Simulation summary

Calculations on Ge1 Hf2 S4 Se2 (space group Cm) (ε_[010] = -1.5%, uniaxial) with r2SCAN+D3(BJ) (remark: doubtful: two programs disagree under rVV10) yield a maximum distance from S to its first-shell neighbors of 2.560 Å. Calculations on S (elemental sulfur) (space group Cmme) with HSE06+D3 yield a maximum distance from S to its first-shell neighbors of 1.860 Å. With r²SCAN, we obtain for Hg4 Pb2 S3 Se3 (space group P1) (+2% (001) biaxial strain) a maximum distance from S to its first-shell neighbors of 3.055 Å. With r²SCAN, we obtain for In1 P1 S3 Se1 (space group P1) (ε_[001] = -3%, uniaxial) a maximum distance from S to its first-shell neighbors of 2.051 Å and a mean transverse strain ε_trans of 0.940 %.